Calculations on an isolated pair of neutral Cr and Se atoms (lowest electronic state found) with scalar-relativistic r2SCAN yield an energy spacing of the two most stable electronic configurations identified at an interatomic distance of 1.1 Å of 0.32 eV, an energy spacing of the two most stable electronic configurations identified at an interatomic distance of 1.2 Å of 0.48 eV, an energy spacing of the two most stable electronic configurations identified at an interatomic distance of 1.3 Å of 0.10 eV, an energy spacing of the two most stable electronic configurations identified at an interatomic distance of 1.4 Å of 0.01 eV, an energy spacing of the two most stable electronic configurations identified at an interatomic distance of 1.5 Å of 0.18 eV and an energy spacing of the two most stable electronic configurations identified at an interatomic distance of 1.6 Å of 0.41 eV.
Calculations on an O atom (bonded to 2 In and 1 Ga at 1.89 to 2.14 Å) in a-InGaZnO$_4$ at a low density of 5.24 g/cm³ (defect-free, melt-quenched sample 1) with HSE06 on r2SCAN geometries (remark: such values missed their lab check; a learned potential made the glass) yield an electric quadrupole coupling constant C_Q of the O-17 nucleus of 5.11 MHz.
Calculations on self-trapped holes (a peroxide at charge +2) in amorphous In-Ga-Zn oxide (In:Ga:Zn = 1:1:2) with HSE06 (relaxed in HSE06) (remark: a learned potential made the glass; not checked against measurements, and a related check on crystals missed) yield a standard deviation over sites at the top of the valence band of the effective correlation energy U of 0.44 eV.
With ωB97M-V/C-PCM//B3LYP-D4 with no outer waters, we obtain for the aqueous equilibrium [Cu(H2O)4]⁺ + C6H6NO6³⁻ ⇌ [Cu(C6H6NO6)(H2O)]²⁻ + 3 H2O (ligand, in any protonation state: nitrilotriacetate) (remark: the same calculation in ωB97M-V/SMD missed its lab check) a log10 K$_{assoc}$ at T = 25 °C of 22.4.
Calculations on perovskite SrTiO3 with 4 Ca for Sr in 8 formula units (one quasi-random cell, (001) film at -2% biaxial strain, space group P42mc) with DD-PBE0 on r2SCAN+rVV10 geometries (remark: not checked against measurements; for one orientation of the dopants) yield a calculated E$_g$ of 3.77 eV.
With rev-vdW-DF2//r2SCAN+rVV10, we obtain for the reaction [C4H10O3P]H* + Hf(NMe2)4 → [C4H10O3P]Hf(NMe2)3* + HNMe2 (Hf(NMe2)4 = tetrakis(dimethylamido)hafnium) at a full inhibitor layer of butylphosphonic acid (bound by BuPO3H2 + OH* → PC4H10O3* + H2O; 3.3 per nm²) on amorphous HfO2 with 6.7 OH per nm² (1.19 nm² cell) (remark: not checked against measurements; from a constrained structure, not a true saddle; one patch of a glass that a learned potential made; the top may be a constrained point on the way into the layer) an energy of the transition state with respect to the separated reactants of -0.35 eV.
Calculations on one CO2 molecule in P-doped silica glass (PSG, atomic P/Si = 1/8, Si$_{32}$P$_4$O$_{74}$ supercell) (transition-state structure in the ring of 12 Si and 12 O forming one cell's limiting constriction, whose centre lies 2.03 Å from the nearest atom of the undistorted network, shortest contact 2.42 Å from guest C to host O) with r2SCAN+rVV10 (remark: the glass is a bond-switching model) yield a guest harm. vib. freq. (highest, glass fixed) of 2410 cm^-1, a rigid-host harmonic frequency ω of guest mode 2 (in descending order of frequency) of 1350 cm^-1, a guest harm. vib. freq. (3rd highest, glass fixed) of 640 cm^-1, a harmonic wavenumber ν̃ of the 4th highest guest mode in a rigid glass matrix of 610 cm^-1, a harmonic wavenumber ν̃ of the 5th highest guest mode in a rigid glass matrix of 260 cm^-1 and a harmonic wavenumber ν̃ of the 6th highest guest mode in a rigid glass matrix of 190 cm^-1.
With GGA-PBEsol, we obtain for a 2-atom Mo cluster on hydroxylated α-Al2O3(0001), with 15.3 bridging OH per nm² (unreacted with the surface) (remark: the same calculation in r2SCAN+rVV10 missed its lab check; the flat form isn't level) an energy of the heaped or upright form less the flat-lying form of -0.25 eV.